low-cristobalite SiO2(101) carrying 4.9 single silanol (≡Si–OH) sites per nm², etch step (*O)2SiF2 + HCl(g) + NH3(g) → (*O)SiClF2 + *OH + NH3(g) (HCl breaking the Si-O back bond, with NH3 as the proton's relay; once the site has reacted with 1 HF), 1.63 nm² cell by rev-vdW-DF2//r2SCAN+rVV10 (remark: r2SCAN+rVV10 missed its lab check on barriers; a higher saddle may lie on the way; the saddle covers only a later part of the step) => E(TS) − E(separated reactants) -0.51 eV
hydroxylated ZrO2(-111) (monoclinic) with 2.3 terminal OH, 2.3 bridging OH and 2.3 H2O per square nanometre, reaction O-H* + MgCp2 → O-Mg(C5H5)* + CpH (first ligand exchange), 1.33 nm² cell by RPBE//r2SCAN+rVV10 (remark: r2SCAN+rVV10 missed its lab check on barriers; a higher saddle may lie on the way) => apparent activation energy (TS relative to the separated reactants) 0.82 eV, backward barrier from the adsorbed products 1.12 eV
amorphous InGaZnO4, reaction Ga-O + H2O → Ga-OH + H-O of one molecule with one Ga-O bond, at one 1.84 Å bond picked as typical, with the attacked Ga bonded to 4 O, and the leaving O to 2 Ga and 1 Zn at angles of 118° and 122° to the bond by r2SCAN+rVV10 (remark: barely checked against measurements; a learned potential made the glass; other bonds change too; probably about 0.2 eV too low, to judge by coupled cluster on molecules; the search is unsure in glasses with a metal; the attacked bond doesn't fully break; includes a lasting rearrangement of the glass) => energy of the activated complex relative to the free gas and the bare glass 1.31 eV
amorphous HfAl2O5, reaction Al-O + H2 → Al-H + H-O of one molecule with one Al-O bond, at one 1.82 Å bond picked as typical, with the attacked Al bonded to 5 O, and the leaving O to 3 Al at angles of 98° and 132° to the bond by rev-vdW-DF2 on r2SCAN+rVV10 geometries (remark: barely checked against measurements; a learned potential made the glass; other bonds change too; probably about 0.2 eV too low, to judge by coupled cluster on molecules; the search is unsure in glasses with a metal; the attacked bond doesn't fully break) => energy of the activated complex relative to the free gas and the bare glass 2.70 eV, activation barrier ΔE‡ referenced to the molecule's most stable precursor state at the bond 1.43 eV
borophosphosilicate glass with three B and two P to 14 Si (modelled as Si28B6P4O75), reaction Si-O + CH3OH → Si-OCH3 + H-O of one molecule with one Si-O bond, at one 1.61 Å bond picked as typical, with the attacked Si bonded to 4 O, and the leaving O to 2 Si at an angle of 137° to the bond by rev-vdW-DF2 on r2SCAN+rVV10 geometries (remark: barely checked against measurements; the glass is a bond-switching model; probably about 0.2 eV too low, to judge by coupled cluster on molecules; the highest of 2 saddles) => energy of the activated complex relative to the free gas and the bare glass 1.77 eV, activation barrier ΔE‡ referenced to the molecule's most stable precursor state at the bond 1.52 eV
a-Si3N4 (NH2 areal density = 4.3 nm⁻², NH areal density = 4.3 nm⁻²), etch step (*N)3SiF + HCl(g) → (*N)2SiClF + *NH (HCl breaking the Si-N back bond), at the Si that starts bonded to F at 1.61, N at 1.74, N at 1.74 and N at 1.75 Å, whose 1.74 Å bond breaks, 1.16 nm² cell by rev-vdW-DF2//r2SCAN+rVV10 (remark: r2SCAN+rVV10 missed its lab check on barriers; a higher saddle may lie on the way; its edge-sharing tetrahedra may be unusually reactive; one patch of a glass that a learned potential made; one site of one small amorphous model; the saddle covers only a later part of the step; the surface is metastable, as it has a lower form) => E(TS) − E(separated reactants) 1.18 eV
GeS2 glass, reaction Ge-S + H2 → Ge-H + H-S of one molecule with one Ge-S bond, at one 2.26 Å bond picked as typical, with the attacked Ge bonded to 4 S, and the leaving S to 2 Ge at an angle of 82° to the bond by PBE0-D3(BJ) on r2SCAN+rVV10 geometries (remark: barely checked against measurements; a learned potential made the glass; probably about 0.2 eV too low, to judge by coupled cluster on molecules) => energy of the activated complex relative to the free gas and the bare glass 2.07 eV, activation barrier ΔE‡ referenced to the molecule's most stable precursor state at the bond 1.87 eV
hydrogenated amorphous carbon (a-C:H) with 36% H (modelled as C96H54), reaction C=C + NH3 → C(NH2)-CH of one molecule with one C=C bond, at one 1.35 Å bond picked as typical, with the attacked C bonded to 3 C, and the double bond's other C to 1 H and 2 C at angles of 120° and 124° to the bond by r2SCAN on r2SCAN+rVV10 geometries (remark: barely checked against measurements; the glass is a bond-switching model; probably about 0.2 eV too low, to judge by coupled cluster on molecules) => energy of the activated complex relative to the free gas and the bare glass 3.68 eV, activation barrier ΔE‡ referenced to the molecule's most stable precursor state at the bond 3.90 eV
hydrogenated amorphous silicon carbide (SiC:H) with 42% H (modelled as Si40C44H60), reaction Si-H + HBr → Si-Br + H2 of one molecule with one Si-H bond, mean over 3 typical bonds by r2SCAN on r2SCAN+rVV10 geometries (remark: barely checked against measurements; the glass is a bond-switching model; probably about 0.2 eV too low, to judge by coupled cluster on molecules; a higher saddle may lie on the way; at some sites it includes a lasting rearrangement of the glass) => energy of the activated complex relative to the free gas and the bare glass 2.03 eV
amorphous SiOₓ with x = 1.5 (modelled as Si44O66), reaction Si-O + NH3 → Si-NH2 + H-O of one molecule with one Si-O bond, at one 1.63 Å bond picked as typical, with the attacked Si bonded to 4 O, and the leaving O to 2 Si at an angle of 156° to the bond by rev-vdW-DF2 on r2SCAN+rVV10 geometries (remark: barely checked against measurements; the glass is a bond-switching model; probably about 0.2 eV too low, to judge by coupled cluster on molecules) => energy of the activated complex relative to the free gas and the bare glass 1.59 eV, activation barrier ΔE‡ referenced to the molecule's most stable precursor state at the bond 1.87 eV
Si(100)(2×1)-F, one F atop each dimer atom, etch step (*Si)SiF3 + Cl(g) → *Si• + SiClF3(g) (Cl• breaking the last Si-Si back bond; once the site has reacted with 2 F2), 1.18 nm² cell by HSE06-D3(BJ)//r2SCAN+rVV10 (remark: this method missed its lab check on barriers; a barrierless path may exist; its electronic state is in doubt; semilocal DFT tends to lower or remove radicals' barriers; without the halogen atom's spin-orbit coupling) => energy of the transition state relative to the isolated reactants 0.26 eV
As2Se3 glass, reaction Se-Se + HCl → Se-Cl + H-Se of one molecule with one Se-Se bond, at one 2.35 Å bond picked as typical, with the attacked Se bonded to 1 Se and 1 As, and the leaving Se to 1 Se and 1 As at an angle of 103° to the bond by r2SCAN on r2SCAN+rVV10 geometries (remark: barely checked against measurements; a learned potential made the glass; other bonds change too; probably about 0.2 eV too low, to judge by coupled cluster on molecules) => energy of the activated complex relative to the free gas and the bare glass 1.69 eV, activation barrier ΔE‡ referenced to the molecule's most stable precursor state at the bond 1.57 eV